{"compound": "V4GaGe", "space_group": "P4/mmm, tetragonal", "method": "AM05", "average DOS within approximately ±0.2 eV of the Fermi level [states/eV per atom]": 0.767}
{"compound": "W2IrPt", "space_group": "P4/mmm, tetragonal", "method": "MS2", "remark": "doubtful", "average DOS within approximately ±0.2 eV of the Fermi level [states/eV per atom]": 0.498, "⟨v_F⟩ [10⁵ m/s]": 5.402}
{"compound": "Ba2RuCuN", "space_group": "P4/mmm", "method": "HSE06", "average DOS within approximately ±0.2 eV of the Fermi level [states/eV per atom]": 0.273}
{"compound": "Sc6SiGeC2", "space_group": "Fm-3m, cubic", "system": "(001) in-plane biaxial strain of -1.6%", "method": "v2-sregTM", "average DOS within approximately ±0.2 eV of the Fermi level [states/eV per atom]": 0.454}
{"compound": "HfSc2Ru3", "space_group": "P4/mmm, tetragonal", "method": "LDA", "average DOS within approximately ±0.2 eV of the Fermi level [states/eV per atom]": 0.647}
{"compound": "HgGa4P4Te", "space_group": "R3m, rhombohedral", "method": "PBEsol", "average DOS within approximately ±0.2 eV of the Fermi level [states/eV per atom]": 0.080}
{"compound": "ZrScAg8", "space_group": "P4/m, tetragonal", "method": "OFR2", "average DOS within approximately ±0.2 eV of the Fermi level [states/eV per atom]": 0.235}
{"compound": "YTiIr2Al", "space_group": "I-4m2, tetragonal", "method": "HSE06", "average DOS within approximately ±0.2 eV of the Fermi level [states/eV per atom]": 0.539}
{"compound": "BaLuIn2", "space_group": "P4/mmm", "method": "WC", "average DOS within approximately ±0.2 eV of the Fermi level [states/eV per atom]": 0.720, "⟨v_F⟩ [10⁵ m/s]": 4.548}
{"compound": "SrPt3Al2", "space_group": "P6/mmm, hexagonal", "system": "in the unit cell of LaPt3Al2", "method": "PBEsol", "average DOS within approximately ±0.2 eV of the Fermi level [states/eV per atom]": 0.279, "direction-averaged Drude plasma frequency [eV]": 5.467, "unscreened plasma energy in the basal plane [eV]": 3.235, "ħω_p,c [eV]": 8.291, "(ρλ)_avg over directions [10⁻¹⁶ Ω m²]": 15.33, "resistivity–mean free path product in the basal plane [10⁻¹⁶ Ω m²]": 33.39}
{"compound": "TaNb4", "space_group": "I4/mmm, tetragonal", "method": "HSE06", "average DOS within approximately ±0.2 eV of the Fermi level [states/eV per atom]": 1.235}
{"compound": "Y4PSb3", "space_group": "Cmmm", "system": "on the lattice of Sc4PSb3", "method": "PBEsol", "average DOS within approximately ±0.2 eV of the Fermi level [states/eV per atom]": 0.163}
{"compound": "TaNbW2", "space_group": "Fm-3m, cubic", "method": "r2SCAN", "average DOS within approximately ±0.2 eV of the Fermi level [states/eV per atom]": 0.712, "⟨v_F⟩ [10⁵ m/s]": 6.830, "direction-averaged Drude plasma frequency [eV]": 8.049, "(ρλ)_avg over directions [10⁻¹⁶ Ω m²]": 6.541}
{"compound": "CuAg", "space_group": "P6/mmm", "system": "on the lattice of CuIn", "method": "HSE06", "average DOS within approximately ±0.2 eV of the Fermi level [states/eV per atom]": 0.274}
{"compound": "Ca3ZnAg2", "space_group": "P4/mmm, tetragonal", "method": "r2SCAN", "average DOS within approximately ±0.2 eV of the Fermi level [states/eV per atom]": 0.737, "direction-averaged Drude plasma frequency [eV]": 5.897, "unscreened plasma energy in the basal plane [eV]": 5.837, "ħω_p,c [eV]": 6.017, "(ρλ)_avg over directions [10⁻¹⁶ Ω m²]": 10.39, "resistivity–mean free path product in the basal plane [10⁻¹⁶ Ω m²]": 10.48}
{"compound": "Ti4ZnInN2", "space_group": "P-6m2, hexagonal", "method": "PBEsol", "average DOS within approximately ±0.2 eV of the Fermi level [states/eV per atom]": 0.464, "Hill shear modulus [GPa]": 100.2, "aggregate Young's modulus Y (VRH) [GPa]": 245.6, "elastic tensor component C11 [GPa]": 281.6, "elastic tensor component C12 [GPa]": 64.53, "elastic tensor component C13 [GPa]": 97.57}
{"compound": "Ti2VSi2", "space_group": "P4/mbm, tetragonal", "system": "[110] axis strained uniaxially by -0.5%", "method": "HSE06", "average DOS within approximately ±0.2 eV of the Fermi level [states/eV per atom]": 0.344, "strain-induced change in total energy [meV per atom]": 0.326, "uniaxial tensile stress (negative in compression) [GPa]": -1.474}
{"compound": "CuO", "space_group": "P42/mmc", "method": "WC", "average DOS within approximately ±0.2 eV of the Fermi level [states/eV per atom]": 0.545, "⟨v_F⟩ [10⁵ m/s]": 3.017}
{"compound": "TaTi3C2N2", "space_group": "P4/mmm", "method": "PBEsol", "average DOS within approximately ±0.2 eV of the Fermi level [states/eV per atom]": 0.348, "Hill shear modulus [GPa]": 215.6, "aggregate Young's modulus Y (VRH) [GPa]": 523.2, "elastic tensor component C11 [GPa]": 655.4, "elastic tensor component C12 [GPa]": 123.9, "elastic tensor component C13 [GPa]": 127.5}
{"compound": "Ta4Co3", "space_group": "P6/mmm, hexagonal", "method": "WC", "average DOS within approximately ±0.2 eV of the Fermi level [states/eV per atom]": 0.930}
{"compound": "CuGe4S2Se3", "space_group": "R3m, rhombohedral", "method": "HSE06", "average DOS within approximately ±0.2 eV of the Fermi level [states/eV per atom]": 0.227}
{"compound": "LuSc3N4", "space_group": "P4/mmm", "method": "PBEsol", "average DOS within approximately ±0.2 eV of the Fermi level [states/eV per atom]": 0.040, "Hill shear modulus [GPa]": 161.0, "aggregate Young's modulus Y (VRH) [GPa]": 382.1, "elastic tensor component C11 [GPa]": 416.0, "elastic tensor component C12 [GPa]": 93.89, "elastic tensor component C13 [GPa]": 97.00}
{"compound": "WMoSiGe3", "space_group": "Amm2, orthorhombic", "method": "LDA", "average DOS within approximately ±0.2 eV of the Fermi level [states/eV per atom]": 0.207}
{"compound": "Ba2Y2LiAg3", "space_group": "I4mm, tetragonal", "system": "[001] axis strained uniaxially by -1%", "method": "SOGGA11", "average DOS within approximately ±0.2 eV of the Fermi level [states/eV per atom]": 0.989, "strain-induced change in total energy [meV per atom]": 0.597, "uniaxial tensile stress (negative in compression) [GPa]": -0.426}
{"compound": "W2Mo", "space_group": "Cmmm, orthorhombic", "method": "HSE06", "average DOS within approximately ±0.2 eV of the Fermi level [states/eV per atom]": 0.380}
{"compound": "AgCuAl4", "space_group": "P4/mmm", "method": "r2SCAN+D3(BJ)", "average DOS within approximately ±0.2 eV of the Fermi level [states/eV per atom]": 0.238}
{"compound": "IrRhCuSi", "space_group": "F-43m, cubic", "method": "PBEsol", "average DOS within approximately ±0.2 eV of the Fermi level [states/eV per atom]": 0.351, "⟨v_F⟩ [10⁵ m/s]": 6.120, "Hill shear modulus [GPa]": 92.01, "aggregate Young's modulus Y (VRH) [GPa]": 247.9, "elastic tensor component C11 [GPa]": 375.2, "elastic tensor component C12 [GPa]": 218.4}
{"compound": "VTa5Pt2", "space_group": "P-4m2, tetragonal", "method": "WC", "average DOS within approximately ±0.2 eV of the Fermi level [states/eV per atom]": 1.199, "spin polarization near E_F [%]": 9.57, "highest spin magnetic moment among all atomic sites [Bohr magnetons]": 0.461}
{"compound": "FeCo2Pb", "space_group": "Fm-3m", "method": "LDA", "average DOS within approximately ±0.2 eV of the Fermi level [states/eV per atom]": 1.670, "⟨v_F⟩ [10⁵ m/s]": 1.644, "spin polarization near E_F [%]": -74.40, "highest spin magnetic moment among all atomic sites [Bohr magnetons]": 2.695}
{"compound": "Sc2InC", "space_group": "R-3m, rhombohedral", "method": "TM", "average DOS within approximately ±0.2 eV of the Fermi level [states/eV per atom]": 0.448, "⟨v_F⟩ [10⁵ m/s]": 3.716}
{"compound": "In4AlN4As", "space_group": "Imm2, orthorhombic", "method": "PBEsol", "average DOS within approximately ±0.2 eV of the Fermi level [states/eV per atom]": 0.091, "Hill shear modulus [GPa]": 43.34, "aggregate Young's modulus Y (VRH) [GPa]": 115.8, "Poisson's ratio from the Hill-averaged bulk and shear moduli": 0.337, "empirically estimated Vickers hardness [GPa]": 6.544, "longitudinal sound speed in the polycrystalline material [km/s]": 5.327}
{"compound": "Ag3Ga", "space_group": "Pm-3m, cubic", "system": "(111) in-plane biaxial strain of -1.6%", "method": "rSCAN", "average DOS within approximately ±0.2 eV of the Fermi level [states/eV per atom]": 0.298, "⟨v_F⟩ [10⁵ m/s]": 11.90}